IrSi [Pnma], iron at the iridium position, element-rich limits at μi = μi(pure element) or where a vacancy formation energy reaches zero, other compounds neglected by DFT (r2SCAN) (remark: not checked against measurements) → Fe impurity formation energy in the Ir-rich limit, referenced to bulk Fe 0.84 eV, Fe impurity formation energy in the Si-rich limit, referenced to bulk Fe -0.63 eV
Mo2C [Pbcn], cadmium at the molybdenum position, element-rich limits at μi = μi(pure element) or where a vacancy formation energy reaches zero, other compounds neglected by RPBE on r²SCAN geometries (remark: not checked against measurements) → Cd impurity formation energy in the Mo-rich limit, referenced to bulk Cd 2.90 eV, Cd impurity formation energy in the C-rich limit, referenced to bulk Cd 2.62 eV
TaSi2 [P6222], B trapped at a vacancy of Si, B next to 7 Si and 5 Ta, including the vacancy's formation, B taken from B2H6 with release of H2, removed Si referred to the pure element by r²SCAN+rVV10 on rescaled r²SCAN geometries (remark: not checked against measurements) → E_sol (no ZPE) 1.47 eV, zero-point-corrected dissolution energy (zero-point term from r²SCAN) 1.08 eV
interstitially incorporated Y in amorphous Ta4N, relaxation started from the biggest holes in the network, averaged over sites by RPBE on r²SCAN geometries (remark: not checked against measurements; a learned potential made the glass) → dissolution energy relative to bulk Y 1.31 eV
RuTi [Pm-3m], Cd on Ru's site, rich limits set by the pure elements or spontaneous vacancies, ignoring other compounds by optB86b-vdW on r²SCAN geometries (remark: not checked against measurements) → Cd impurity formation energy in the Ru-rich limit, referenced to bulk Cd 2.49 eV, Cd impurity formation energy in the Ti-rich limit, referenced to bulk Cd 0.96 eV
V2AlC [P63/mmc], tungsten at the vanadium position by RPBE on r²SCAN geometries (remark: not checked against measurements) → solution energy of W relative to bulk W and bulk V 0.78 eV
ZrC [Fm-3m], Sc on Zr's site, rich limits set by the pure elements or spontaneous vacancies, ignoring other compounds by DFT (r2SCAN) (remark: not checked against measurements) → Sc impurity formation energy in the Zr-rich limit, referenced to bulk Sc -0.02 eV, Sc impurity formation energy in the C-rich limit, referenced to bulk Sc -1.16 eV
Ta3N5 (amorphous), one N2 molecule, most stable site in a single supercell, center 2.24 Å from the nearest unperturbed host atom, shortest guest–host distance d(N–Ta) = 2.20 Å by r²SCAN+rVV10 (remark: not checked against measurements; a learned potential made the glass; bonds of the glass change; for the intact gas, which may also react with the glass) → E(host + dissolved gas) − E(host) − E(free gas) 1.39 eV, zero-point energy correction to the solution energy 0.08 eV
an extra Na atom in amorphous Hf41Si11N48, relaxed from the largest voids, mean over sites by RPBE on r²SCAN geometries (remark: not checked against measurements; a learned potential made the glass) → dissolution energy relative to bulk Na 0.75 eV
Ni2Al3 [P-3m1], I trapped at a vacancy of Al, the lowest of the inequivalent Al sites, I next to 5 Ni and 6 Al, including the vacancy's formation, I taken from HI with release of H2, removed Al referred to the pure element by PBEsol on rescaled r²SCAN geometries (remark: not checked against measurements) → E_sol (no ZPE) 2.85 eV, zero-point-corrected dissolution energy (zero-point term from r²SCAN) 2.87 eV
WN [Pm-3m], S trapped at a vacancy of N, S next to 4 W and 8 N, including the vacancy's formation, S taken from S2 gas, removed N referred to the pure element by DFT (r2SCAN) (remark: not checked against measurements) → E_sol (no ZPE) 1.95 eV, ZPE-corrected solution energy 2.01 eV
interstitially incorporated Zr in amorphous Ta75Si25, relaxation started from the biggest holes in the network, averaged over sites by DFT (r2SCAN) (remark: not checked against measurements; a learned potential made the glass) → dissolution energy relative to bulk Zr 1.63 eV
TiSi [Pnma], I trapped at a vacancy of Ti, I next to 6 Si and 4 Ti, host Si displaced off the lattice sites, including the vacancy's formation, I taken from HI with release of H2, removed Ti referred to the pure element by RPBE on rescaled r²SCAN geometries (remark: not checked against measurements) → E_sol (no ZPE) 6.10 eV, zero-point-corrected dissolution energy (zero-point term from r²SCAN) 6.13 eV
NbAl3 [I4/mmm], rhenium at the niobium position by PBEsol on r²SCAN geometries (remark: not checked against measurements) → solution energy of Re relative to bulk Re and bulk Nb 1.26 eV
amorphous TiSi2O6, one Ar atom, at one cell's lowest site, centred 3.08 Å from the nearest atom of the undisturbed glass, closest contact Ar to O 3.13 Å by r²SCAN+rVV10 (remark: not checked against measurements; a learned potential made the glass) → E(host + dissolved gas) − E(host) − E(free gas) -0.26 eV, zero-point energy correction to the solution energy 0.01 eV
RhAl [Pm-3m], Sn on Rh's site by DFT (r2SCAN) (remark: not checked against measurements; may not be converged with the cell's size) → solution energy of Sn relative to bulk Sn and bulk Rh 5.12 eV
Ti2N [P42/mnm], zinc at the nitrogen position, element-rich limits at μi = μi(pure element) or where a vacancy formation energy reaches zero, other compounds neglected by PBEsol on r²SCAN geometries (remark: not checked against measurements) → Zn impurity formation energy in the Ti-rich limit, referenced to bulk Zn 3.18 eV, Zn impurity formation energy in the N-rich limit, referenced to bulk Zn 7.60 eV
Ni2Si [Pnma], interstitial beryllium atom by PBEsol on r²SCAN geometries (remark: not checked against measurements) → dissolution energy of Be, referenced to bulk Be 2.16 eV
NbB2 [P6/mmm], interstitial Rh by PBEsol on r²SCAN geometries (remark: not checked against measurements; it pushes an atom of B off its site) → dissolution energy of Rh, referenced to bulk Rh 6.15 eV
interstitially incorporated Co in amorphous GeS2, charge +1, Fermi level at the gap centre, ⟨lowest-energy site⟩ averaged over the simulation cells by r²SCAN+rVV10 on r²SCAN geometries (remark: not checked against measurements; a learned potential made the glass; the guest binds to a flaw of the glass in some cells; charge or spin leaves the guest in some cells) → dissolution energy relative to bulk Co 0.30 eV, dissolution energy with respect to a free Co atom -4.59 eV
HfB2 [P6/mmm], Sn on B's site, rich limits set by the pure elements or spontaneous vacancies, ignoring other compounds by optB86b-vdW on r²SCAN geometries (remark: not checked against measurements; may not be converged with the cell's size) → Sn impurity formation energy in the Hf-rich limit, referenced to bulk Sn 6.37 eV, Sn impurity formation energy in the B-rich limit, referenced to bulk Sn 7.93 eV
silicon-rich amorphous SiN:H network in which H makes up 13% of the atoms (Si52N56H16 cell), one HF molecule, most stable site in a single supercell, center 2.06 Å from the nearest unperturbed host atom, shortest guest–host distance d(H–N) = 1.54 Å by PBE0-D3(BJ) on r²SCAN+rVV10 geometries (remark: not checked against measurements; the glass is a bond-switching model; for the intact gas, which may also react with the glass) → E(host + dissolved gas) − E(host) − E(free gas) -0.28 eV
TiAlN2 [I41/amd], Be on N's site, an ordered alloy by DFT (r2SCAN) (remark: not checked against measurements) → solution energy of Be relative to bulk Be and N2 7.13 eV
TaC [Fm-3m], palladium at the carbon position by RPBE on r²SCAN geometries (remark: not checked against measurements) → solution energy of Pd relative to bulk Pd and diamond 3.93 eV
MoP [P-6m2], rhodium at the molybdenum position, element-rich limits at μi = μi(pure element) or where a vacancy formation energy reaches zero, other compounds neglected by RPBE on r²SCAN geometries (remark: not checked against measurements) → Rh impurity formation energy in the Mo-rich limit, referenced to bulk Rh 1.07 eV, Rh impurity formation energy in the P-rich limit, referenced to bulk Rh -0.19 eV
Mo3Si [Pm-3n], Os on Si's site, rich limits set by the pure elements or spontaneous vacancies, ignoring other compounds by DFT (r2SCAN) (remark: not checked against measurements) → Os impurity formation energy in the Mo-rich limit, referenced to bulk Os 0.55 eV, Os impurity formation energy in the Si-rich limit, referenced to bulk Os 1.87 eV
interstitially incorporated Ir in amorphous MgAl2O4, charge -1, Fermi level at the gap centre, ⟨lowest-energy site⟩ averaged over the simulation cells by r²SCAN+rVV10 on r²SCAN geometries (remark: not checked against measurements; a learned potential made the glass) → dissolution energy relative to bulk Ir 5.00 eV, dissolution energy with respect to a free Ir atom -2.57 eV
an extra Ir atom in amorphous SiOₓ with x = 1.5, charge +1, Fermi level at mid-gap, mean over cells' lowest sites by r²SCAN+rVV10 on r²SCAN geometries (remark: not checked against measurements; the glass is a bond-switching model; the glass settled further in some cells) → dissolution energy relative to bulk Ir 1.84 eV, dissolution energy with respect to a free Ir atom -5.74 eV
RuSi [Pm-3m], potassium at the silicon position, element-rich limits at μi = μi(pure element) or where a vacancy formation energy reaches zero, other compounds neglected by optB86b-vdW on r²SCAN geometries (remark: not checked against measurements; may not be converged with the cell's size) → K impurity formation energy in the Ru-rich limit, referenced to bulk K 3.79 eV, K impurity formation energy in the Si-rich limit, referenced to bulk K 4.39 eV
TiN [Fm-3m], gallium at the nitrogen position by optB86b-vdW on r²SCAN geometries (remark: not checked against measurements) → solution energy of Ga relative to bulk Ga and N2 7.34 eV
TiC [Fm-3m], Ir on Ti's site, rich limits set by the pure elements or spontaneous vacancies, ignoring other compounds by DFT (r2SCAN) (remark: not checked against measurements) → Ir impurity formation energy in the Ti-rich limit, referenced to bulk Ir 2.50 eV, Ir impurity formation energy in the C-rich limit, referenced to bulk Ir 1.70 eV
TaN [P-62m], indium at the tantalum position, lowest of the nonequivalent sites, elemental-reference or zero-vacancy-energy bounds for the rich limits, equilibrium with other compounds disregarded by DFT (r2SCAN) (remark: not checked against measurements; may not be converged with the cell's size) → In impurity formation energy in the Ta-rich limit, referenced to bulk In 4.07 eV, In impurity formation energy in the N-rich limit, referenced to bulk In 1.37 eV